Computed values

With r2SCAN, we obtain for tetragonal HfZr2SiO8 (space group I-4, #82) a directionally averaged hole effective mass (harmonic mean) of 2.132 m_e.
Calculations on monoclinic ZrSiN2O (space group Cc, #9) with r2SCAN yield a volume of 15.4 Å3/atom.
With PBEsol, we obtain for orthorhombic HfSnS4 (space group Cmmm, #65) a volume of 22.5 Å3/atom.
With PBE+D3(BJ), we obtain for HfTaS2Se2 (space group Pm) (-1.5% biaxial strain in the (100) plane) a volume of 20.6 Å3/atom.
Calculations on tetragonal Be4SeTe3 (space group P-4m2, #115) with PBEsol yield an E_f of -0.44 eV per atom.
Calculations on monoclinic Al4PAs2Sb (space group Cm, #8) (in the Ga4PAs2Sb lattice) with PBEsol yield a theoretical min. direct gap of 0.868 eV.
Measurements on Al0.25Ga0.75N (alloy, amorphous) find an optical gap of 4.1 eV (film, from transmission cutoff near 300 nm, UV-visible transmission). With PBE, we obtain for monoclinic Ga3AlN4 (space group Pm, #6) ((001)-plane biaxial strain: -2%) a theoretical bandgap energy of 2.35 eV.
With PET-OMat-S (machine-learned potential), we obtain for orthorhombic CoRhPt2Cu2 (space group Pmm2, #25) a Voigt–Reuss–Hill shear modulus of 72.74 GPa, a VRH Young's modulus of 193.6 GPa, a Poisson's ratio from the Hill-averaged bulk and shear moduli of 0.331, a vL (polycrystal) of 4.549 km s⁻¹, a transverse wave speed cT in a polycrystalline solid of 2.287 km s⁻¹ and a θD^el of 320.6 K.
With r2SCAN, we obtain for trigonal InAlP2 (space group P3m1, #156) a Voigt–Reuss–Hill shear modulus of 41.24 GPa, a VRH Young's modulus of 105.3 GPa, an elastic stiffness coefficient c11 of 137.1 GPa, an elastic stiffness coefficient c12 of 54.28 GPa and an elastic stiffness coefficient c13 of 39.57 GPa.
With TPSS, we obtain for tetragonal RbCuTiN2 (space group P-4m2, #115) (+3% [100] uniaxial strain, lateral dimensions fixed) a theoretical min. direct gap of 1.006 eV.
With EAM (force field), we obtain for B2 TiAl (space group Pm-3m) a volume of 17.9 Å3/atom.
Measurements on AlSb (F-43m) find a smallest direct gap of 2.3 eV (300 K). Calculations on zinc-blende AlSb with PBEsol+D3(BJ)-ATM yield a theoretical min. direct gap of 1.689 eV.
Calculations on tetragonal Sc2TaBiO8 (space group I-4, #82) with r2SCAN+rVV10 yield a volume of 11.2 Å3/atom.
With PBEsol, we obtain for TiSi (space group F-43m) (at 12 GPa) (remark: without LO-TO splitting) an ω_max(Γ) of 390 cm⁻¹.
Calculations on monoclinic ZrBr4 (space group P2/c, #13) ((001)-plane biaxial strain: +3%) with optB86b-vdW (remark: doubtful) yield a directionally averaged hole effective mass (harmonic mean) of 1.601 m_e.
With LDA, we obtain for hexagonal MnCo (space group P-6m2, #187) (remark: without LO-TO splitting) an ω_max(Γ) of 330 cm⁻¹.
Calculations on tetragonal SrFe2P2 (space group I4/mmm, #139) (in the SrFe2As2 lattice) with rSCAN yield an average DOS within approximately ±0.2 eV of the Fermi level of 0.441 states/eV per atom.
Calculations on cubic MoTi (space group Pm-3m, #221) with PET-OMAD-S (machine-learned potential) yield a bulk modulus B of 161 GPa.
With MEAM (force field), we obtain for orthorhombic Pt5Al3 (space group Pbam, #55) ((001)-plane biaxial strain: +2.4%) a strain energy Es of 12.44 meV atom⁻¹ and a mean in-plane stress (negative in compression) of 5.305 GPa.
With AM05, we obtain for orthorhombic Ni4GeSi3 (space group Cmc21, #36) (in the Pt4GeSi3 lattice) an average DOS within approximately ±0.4 eV of the Fermi level of 0.398 states/eV per atom.
Calculations on cubic AuAgCd2 (space group Fm-3m, #225) with PET-OMat-S (machine-learned potential) yield a lowest optical-branch frequency at the BZ center (negative for an imaginary mode) of 71.86 cm⁻¹.
With MACE-MPA-0+D3(BJ) (machine-learned potential), we obtain for orthorhombic InB3N3As (space group Pmm2, #25) (remark: doubtful: it relaxed to a cell whose proportions differ from the given one's by over 8%) a volume of 12.6 Å3/atom.
Calculations on a sheet of TiBr3 (-1.5% biaxial strain in its plane) with PBEsol yield a workfunction of 4.88 eV.
With PBE, we obtain for orthorhombic GeSiO4 (space group Cmmm, #65) ((001)-plane biaxial strain: -3%) a volume of 8.6 Å3/atom.